Calculated properties

Zr5FePt2 [Pbam], (100) surface, 10.7 Å film by N12 -> E_vac − E_F 2.82 eV
tetragonal MgLaZnIn2(100) [I-4m2], 6.7 Å film by r²SCAN+rVV10 -> E_vac − E_F 3.72 eV
orthorhombic Ti2VSi3(010) [Amm2], 5.6 Å film by GGA-PBEsol -> E_vac − E_F 4.58 eV
NbMo2SSe5, sheet by rMS-RPBEl -> E_vac − E_F 5.36 eV
tetragonal TiFe2Al5(100) [I4/mmm], 7.8 Å film by r²SCAN -> E_vac − E_F 4.39 eV
barium (Ba), (0001) film, about 14 Å thick, with Ca for the outermost Ba by MS-PBEl -> E_vac − E_F 2.46 eV
hexagonal ScZr8(10-10) [P6/mmm], 22.3 Å film by LDA -> E_vac − E_F 3.74 eV
tetragonal Y5RhAu4(110) [P4/mmm], 7.5 Å film by HISS -> E_vac − E_F 3.36 eV
monoclinic TaWS3Te [Cm], sheet, 2 layers by rVV10 (remark: doubtful) -> E_vac − E_F 5.77 eV
BaMgAg, (001) film, about 9 Å thick (on the ordered crystal's own axes), with Ca for the outermost Ba by r²SCAN -> E_vac − E_F 2.81 eV
tetragonal Fe3Co(100) [P4/nmm], 8.4 Å film by EV93 -> E_vac − E_F 3.38 eV
orthorhombic Pd8Zn3P2(110) [Cmmm], 13.0 Å film by BEEF-vdW -> E_vac − E_F 4.81 eV
monoclinic RbSb2(110) [C2/m], 15.9 Å film by mBEEF -> E_vac − E_F 4.08 eV
Pd4AuIn [C2/m], (100) surface, 16.8 Å film by MGGAC -> E_vac − E_F 4.45 eV
Ga3NPSb [Imm2], (100) surface, 3.7 Å film by GGA-PBEsol (remark: doubtful) -> E_vac − E_F 4.38 eV
hexagonal La3CoAl3Si2(10-10) [P-62m], 12.2 Å film by LDA -> E_vac − E_F 2.92 eV
orthorhombic Ir2Rh(001) [Immm], 12.1 Å film by r²SCAN -> E_vac − E_F 4.82 eV
monoclinic Sc5Co(100) [C2/m], 10.1 Å film by r²SCAN -> E_vac − E_F 3.17 eV
tetragonal SrAg2GeSi(100) [I4mm], 4.4 Å film by HISS -> E_vac − E_F 3.31 eV
orthorhombic V3Mo(010) [Immm], 12.8 Å film by SOGGA -> E_vac − E_F 4.76 eV
CaPdAgSi2, (100) film, about 10 Å thick by r²SCAN -> E_vac − E_F 4.14 eV
monoclinic ScPdIn2(110) [C2/m], 4.5 Å film by HSE06 -> E_vac − E_F 3.96 eV
monoclinic W2Mo8Cr(100) [C2/m], 15.3 Å film by r²SCAN+rVV10 -> E_vac − E_F 4.35 eV
trigonal NiSnSb2(11-20) [P3m1], 8.2 Å film by GGA-PBEsol -> E_vac − E_F 4.22 eV
Mg3YSc3, (0001) film, about 13 Å thick (on the ordered crystal's own axes), with In for the outermost Mg by mBEEF -> E_vac − E_F 3.72 eV
tetragonal FePdAl2(110) [P4/mmm], 8.3 Å film by AM05 -> E_vac − E_F 4.65 eV
monoclinic Sc6Sb5Te(010) [C2/m], 6.2 Å film by r²SCAN -> E_vac − E_F 4.08 eV
ZrTa2Si2 [P4/mbm], (101) surface, 9.3 Å film by GGA-PBEsol -> E_vac − E_F 3.90 eV
MgYAuAg, (110) film, about 7 Å thick, with Cu for the outermost Ag by r²SCAN -> E_vac − E_F 3.29 eV
cubic WFe3(111) [Pm-3m], 6.2 Å film by LDA (remark: doubtful) -> E_vac − E_F 5.41 eV
tetragonal YZr4Ru5(110) [P4/mmm], 9.2 Å film by vdW-DF2 -> E_vac − E_F 3.73 eV
Ni3Sn4 [R-3m], (0001) surface, 8.7 Å film by GGA-PBEsol -> E_vac − E_F 3.92 eV